Computed values

fluorinated α-Al2O3(0001), with 15.3 bridging F per nm², after replacing 1.5 O per nm² by 2 F each, 1.37 nm² cell / r2SCAN+rVV10 (remark: a rebuilt layer, which a real surface needn't reach) / shift of the vacuum level from the unmodified surface (against the potential deep in the slab) 0.95 eV
hydroxylated bixbyite Y2O3(111), with 3.1 bridging OH per nm², after adsorbing 4.1 HF per nm², 1.94 nm² cell / RPBE//r2SCAN+rVV10 / shift of the vacuum level from the unmodified surface (against the potential deep in the slab) -0.09 eV